single Cs atom on freestanding 1H-MoSe2 monolayer with an Se divacancy formed by removing the top and bottom Se atoms of one column (where it lands) was studied in r2SCAN+rVV10, where its Bader effective charge of Cs, positive for electron loss equals 0.86 e, its Hirshfeld magnetic moment of Cs equals 0.00 μB, its net magnetic moment (spin) equals 1 μB, its distance of closest approach between Cs and Se atoms equals 3.79 Å and its distance of closest approach between Cs and Mo atoms equals 4.09 Å.